Formula & Space group & Functional & Result \\
\hline
RbOH·H2O & P21/c & r²SCAN + spin-orbit coupling & valence-band spin splitting 0.00 meV; VB spin-splitting coefficient α 0.00 eV Å; spin-splitting energy ΔE (CB) 0.00 meV; conduction band spin splitting parameter αc 0.00 eV Å \\
NiS3O9 & Cc & r²SCAN+U & pressure coefficient of the band gap dE_g/dP 90.7 meV/GPa; theoretical slope of Eg versus the natural logarithm of volume -2.73 eV; theoretical direct band gap deformation potential ∂Eg,dir/∂ln V -2.72 eV; d ln μ/d ln V of the magnetic moment μ -0.06; bulk modulus B 30.1 GPa \\
Rb3AcV2O8 & P-3m1 & r²SCAN shifted to the HSE06 gap & long-wavelength limit of the optical refractive index n∞ 1.80; ion-clamped dielectric constant 3.22; optical constant n at 589 nm 1.83; Δn (long-wavelength limit) 0.053; optical birefringence at 589 nm 0.056; V-number 31 \\
Ge3AsP2 & C2/m & r²SCAN+rVV10 & Pugh's ratio B/G 1.32; longitudinal speed of sound 3.93 km/s; shear wave velocity 2.41 km/s; average acoustic velocity 2.66 km/s; Debye temperature 282 K; minimal lattice thermal conductivity (k_min) 0.62 W/mK \\
Sc3AgN & I4/mcm & r²SCAN & density of states at the Fermi level 0.80 per eV per atom \\
AcPd4Cd & F-43m & r²SCAN & interband ε2 at 3 eV 8.5; interband ε2 at 5 eV 8.2 \\
Sr3Au2Zn4 & C2/m & r²SCAN & density of states at the Fermi energy including spin-orbit interaction 0.59 per eV per atom \\
RbCuMnSe2 & I-4m2 & r²SCAN & mean local plus induced spin moment per Mn atom 4.82 μ_B \\
CsTl2YF6 & R-3 & HSE06 & theoretical band gap 5.64 eV \\
TaRh2Ir & P4/mmm & r²SCAN & K0 308 GPa \\
VSb3(PO4)4 & Pm & r²SCAN+U & ΔHf -2.15 eV/atom \\
CaLaRh4 & F-43m & r²SCAN & unscreened free-carrier plasma energy ħω_p 4.29 eV; energy of the lowest plasmon mode 10.12 eV; localized surface plasmon resonance quality factor −ε1/ε2 at 633 nm 0.75; αs (opaque sample) 35 %; VLT (10 nm film) 30 %; mean imaginary part of the interband dielectric function from 800 to 2500 nm 53 \\